Calculated properties

Within r2SCAN+U, Ra2CmMoO6 (I4/mmm) is found to have a computed band gap of 0.72 eV. Within HSE, AlTa2Te4 (P21/c) is found to have a computed band gap of 0.00 eV. Zr2S3 (R-3) was studied in HSE, where its computed band gap equals 0.00 eV. Within HSE, NH4Ge3O4(BO4) (P-1) is found to have a computed band gap of 5.30 eV. Cu4(PO4)3 (P-1) was studied in HSE, where its computed band gap equals 1.52 eV. C17H18BrO2P (P-1) was studied in HSE, where its computed band gap equals 4.74 eV. K2V8O21 (C2/m) was studied in HSE, where its computed band gap equals 2.38 eV. Within HSE, CrSn2F6 (P-1) is found to have a computed band gap of 4.09 eV. Within r²SCAN, VPdAu (I4mm) is found to have a computed band gap of 0.00 eV. NbN2F5 (Imm2) was studied in HSE, where its computed band gap equals 7.22 eV. CaLaAgTe3 (P2_1/m) was studied in HSE, where its computed band gap equals 1.25 eV. Within HSE, BaPd2InSb (P4/nmm) is found to have a computed band gap of 0.00 eV. Within HSE, NaLaSeS (R3m) is found to have a computed band gap of 3.07 eV. Within HSE, AgCuPO4 (Pbca) is found to have a computed band gap of 3.16 eV. Ca2(O2)F5 (Cmmm) was studied in r²SCAN, where its computed band gap equals 0.18 eV. Fr2NaCmBr6 (Fm-3m) was studied in HSE, where its computed band gap equals 5.34 eV. NaBa3Nd3Si6O20 (Ama2) was studied in HSE (remark: 4f levels left out), where its computed band gap equals 6.30 eV. Within r²SCAN, Ta3Ga2C (P4132) is found to have a computed band gap of 0.00 eV. MgNbRhIr (F-43m) was studied in r²SCAN, where its computed band gap equals 0.00 eV. Within HSE, ScNpO4(OH)2 (P-1) is found to have a computed band gap of 2.99 eV. Within HSE, C11H14N2O4 (P2_1) is found to have a computed band gap of 2.89 eV. Within HSE, K2CoNpO6 (I4/mmm) is found to have a computed band gap of 2.24 eV. Np2OCl8 (Immm) was studied in HSE, where its computed band gap equals 2.81 eV. ScPoAt (Pmmn) was studied in r2SCAN+rVV10, where its computed band gap equals 0.62 eV. Within HSE, Cs2AgCaBr5 (Cmc2_1) is found to have a computed band gap of 4.18 eV. FeIn2PuO8 (Cmmm) was studied in HSE, where its computed band gap equals 2.02 eV. Within r2SCAN+rVV10, RbTlSiSeS2 (C2/m) is found to have a computed band gap of 2.43 eV. CoMnSe4 (P2/m) was studied in HSE, where its computed band gap equals 0.00 eV. CaIrGaAl3 (Pmma) was studied in r²SCAN, where its computed band gap equals 0.00 eV. InTa3Se6 (P6_3/mcm) was studied in HSE, where its computed band gap equals 0.00 eV. Within HSE, LiBiMnCl6 (P-31c) is found to have a computed band gap of 4.63 eV. CaMgCuAl (C2/m) was studied in r²SCAN, where its computed band gap equals 0.00 eV.